Calculated properties

compound, system, method, remark, result
aqueous cleavage of the Ti-N bond of Ti(OH)3-NHTi(OH)3 (a cluster model of the oxidised surface of a nitride of Ti) by HF2⁻ with NH4⁺, "microsolvated by 3 additional H2O, c(preassociated etchant) = 1 mol/L, entering ligand first adds to the metal center", ωB97M-V/C-PCM//B3LYP-D4, "this method missed its lab check; no saddle was found, so a constrained structure stands in for it; includes the metal's uptake of water; the metal may hold too few waters; forms with a further bridge, which can be much lower, were left out", ΔG‡ for Ti-N bond cleavage via TS3 measured from the separated reactants at 25 °C -74.3 kJ/mol
cleavage of the Si–Si bond in the Si cluster model Si(SiH₃)F₂-SiH₃ by aqueous F⁻, "with 1 more explicit water and 1 M etchant, adduct-forming associative path", LC-ωPBE-D3(BJ)/SMD//B3LYP-D4, "this method missed its lab check; no saddle was found, so a constrained structure stands in for it; with so few waters the separated reactants lie too high, so the etchant seems too reactive", "G_rel of TS3 (Si–O formation + H transfer, 25 °C, zero at isolated reactants) 34.9 kJ/mol"